## InKS$_{2}$ (#160)
DFT-r2SCAN results
remark: doubtful
m$_{h}$* (harmonic average over directions): 0.836 m₀

## AlLuIn$_{2}$S$_{6}$ (#146)
MACE-MPA-0 (machine-learned potential) results
elastic modulus C$_{44}$: 29.65 GPa
Poisson's ratio (Voigt–Reuss–Hill average): 0.327
polycrystalline longitudinal elastic wave velocity v$_{l}$: 4.937 km/s
v$_{t}$ (polycrystal): 2.501 km/s
θ$_{D}$^el: 300.3 K